Calculated properties

Crystal, System, Functional, Remark, "Adsorption energy for molecular (undissociated) adsorption, negative if favorable [eV]"
clean (100)-oriented TiN surface, "Mo(CO)6 adsorbed on a full inhibitor layer of 1-hexyne (bound by BuCCH → C6H9* + ½ H2; 5.6 per nm²), simulation cell cross-section 1.78 nm²", r2SCAN+rVV10, not checked against measurements; its electronic state is in doubt, -0.34